Calculated properties

* Zr2AlSi (#11): r2SCAN average interband ε₂ between 800 and 2500 nm 23
* ordered ScI0.5Br1.5 (#12): r2SCAN+rVV10 shifted to the HSE06 gap calculated optical absorption onset relative to E_g 0.01 eV, E_onset (direct absorption, α = 10/μm) 0.89 eV, direct-transition absorption coefficient α(589 nm) 17 per μm, η_max of an ideal 0.5 μm thick solar cell (direct transitions only) 19.8 %